Within HSE, a Cd-for-Si substitution (Cd$_\text{Si}$) in low quartz (silicon dioxide) (net spin 1 μB at charge +1 and 0 μB at charge 0) (remark: it has rearranged away from the named sites; the same atoms are lower as another defect; such values missed their lab check) is found to have an emission linewidth at 0 K for electron capture by the +1 charge state of 0.61 eV.